Calculated properties

Compound & Case & Theory & Remark & Result \\
\hline
amorphous In-Ga-Zn-O (In:Ga:Zn = 2:3:1) & In atom (bonded to 6 O; 3.82 Å from the defect) at an O vacancy holding two H (charge +2; as one H on metal and a hydroxyl; the missing O was bonded to 1 In, 2 Ga and 1 Zn; nearest metals Ga at 1.8 Å, Ga at 2.3 Å, In at 2.4 Å, Zn at 2.8 Å and Ga at 3.4 Å) & LAK on r²SCAN geometries & such values missed their lab check, which had only other elements; a learned potential made the glass & ¹¹⁵In NMR quadrupolar coupling parameter C_Q 215 MHz \\
amorphous In-Ga-Zn oxide (In:Ga:Zn = 3:1:1) & In atom (bonded to 5 O at 2.01 to 2.20 Å), defect-free, quenched sample 5 & r²SCAN with semicore states & such values missed their lab check, which had only other elements; a learned potential made the glass & ¹¹⁵In NMR quadrupolar coupling parameter C_Q -214 MHz \\
amorphous In-Ga-Zn-O (In:Ga:Zn = 3:2:1) & In atom (neighbours O at 2.05, 2.07, 2.14, 2.16 and 2.28 Å; nearest metal Ga at 2.85 Å; 2.43 Å from the defect) at an O vacancy (charge +2; the missing O was bonded to 4 In; nearest metals In at 2.4 Å, In at 2.4 Å, In at 2.6 Å, In at 2.7 Å and Ga at 3.3 Å) & HSE06 on r²SCAN geometries & such values missed their lab check, which had only other elements; a learned potential made the glass; includes a lasting rearrangement of the glass & ¹¹⁵In NMR quadrupolar coupling parameter C_Q 274 MHz; electric-field-gradient (EFG) asymmetry η 0.74 \\
amorphous In2O3 & In atom (bonded to 5 O at 2.12 to 2.18 Å) (the lower in coupling of 2 such), defect-free, quenched sample 7 & LAK on r²SCAN geometries & such values missed their lab check, which had only other elements; a learned potential made the glass & ¹¹⁵In NMR quadrupolar coupling parameter C_Q 245 MHz \\
amorphous In-Ga-Zn-O (In:Ga:Zn = 5:1:6) & In atom (bonded to 6 O; 2.66 Å from the defect) at an O vacancy with one H 3.7 Å away (charge -1; as H on metal; the missing O was bonded to 2 In and 2 Zn; the metals nearest to the vacant site are Zn at 1.8 Å, In at 2.0 Å, Zn at 2.3 Å, In at 2.7 Å and In at 3.4 Å) & HSE06 on r²SCAN geometries & such values missed their lab check, which had only other elements; a learned potential made the glass; it may ionize in a larger cell; metals trap two of the electrons, and in HSE06 such forms are almost never as stable as charge +1 & ¹¹⁵In NMR quadrupolar coupling parameter C_Q 237 MHz \\
a-In-Zn-O (cation ratio In:Zn = 2:1) & In atom (bonded to 6 O at 2.13 to 2.35 Å) (the higher in coupling of 2 such), defect-free, quenched sample 3 & r²SCAN with semicore states & such values missed their lab check, which had only other elements; a learned potential made the glass & ¹¹⁵In NMR quadrupolar coupling parameter C_Q -92 MHz \\
amorphous In-Zn oxide (In:Zn = 5:1) & In atom (bonded to 6 O; 3.58 Å from the defect) at an O vacancy (charge 0; the missing O was bonded to 3 In; nearest metals In at 1.8 Å, In at 1.9 Å, In at 2.2 Å, Zn at 3.4 Å and Zn at 3.5 Å) & r2SCAN & such values missed their lab check, which had only other elements; a learned potential made the glass; it may ionize in a larger cell; includes a lasting rearrangement of the glass & ¹¹⁵In NMR quadrupolar coupling parameter C_Q -271 MHz; electric-field-gradient (EFG) asymmetry η 0.63 \\
amorphous In-Ga-Zn oxide (In:Ga:Zn = 4:1:1) & In atom (bonded to 5 O; to 4 O without the defect; 1.95 Å from the defect) at an O vacancy (charge +2; the missing O was bonded to 2 In and 1 Zn; nearest metals Zn at 1.9 Å, In at 1.9 Å, In at 2.3 Å, In at 3.1 Å and In at 3.2 Å) & r2SCAN & such values missed their lab check, which had only other elements; a learned potential made the glass & ¹¹⁵In NMR quadrupolar coupling parameter C_Q -152 MHz; electric-field-gradient (EFG) asymmetry η 0.81 \\
a-In-Ga-O (cation ratio In:Ga = 2:1) & In atom (bonded to 6 O at 2.11 to 2.52 Å), defect-free, quenched sample 6 & LAK on r²SCAN geometries & such values missed their lab check, which had only other elements; a learned potential made the glass & ¹¹⁵In NMR quadrupolar coupling parameter C_Q 200 MHz \\
a-In-Ga-O (cation ratio In:Ga = 3:1) & In atom (bonded to 6 O; 2.61 Å from the defect) at interstitial H (charge +1; as a hydroxyl; nearest metals Ga at 2.4 Å, In at 2.6 Å, In at 2.7 Å, In at 2.9 Å and In at 3.1 Å) & HSE06 on r²SCAN geometries & such values missed their lab check, which had only other elements; a learned potential made the glass & ¹¹⁵In NMR quadrupolar coupling parameter C_Q 76 MHz \\
amorphous In-Ga-Zn-O (In:Ga:Zn = 2:1:3) & In atom (bonded to 5 O; to 6 O without the defect; 2.58 Å from the defect) at an O vacancy holding two H (charge 0; as two H on metals; the missing O was bonded to 4 In; nearest metals In at 2.2 Å, In at 2.3 Å, In at 2.4 Å, In at 2.8 Å and Zn at 3.0 Å) & r2SCAN & such values missed their lab check, which had only other elements; a learned potential made the glass; the sign means little, as η is near 1 & ¹¹⁵In NMR quadrupolar coupling parameter C_Q -198 MHz; electric-field-gradient (EFG) asymmetry η 0.93 \\
amorphous In-Ga-Zn-O (In:Ga:Zn = 10:1:1) & In atom (bonded to 6 O; 3.49 Å from the defect) at interstitial H (charge -1; as H on metal; nearest metals In at 1.8 Å, Zn at 2.7 Å, In at 2.9 Å, In at 3.3 Å and Ga at 3.3 Å) & LAK on r²SCAN geometries & such values missed their lab check, which had only other elements; a learned potential made the glass; the structure isn't a minimum in HSE06; usually not the lowest form at this charge & ¹¹⁵In NMR quadrupolar coupling parameter C_Q -393 MHz \\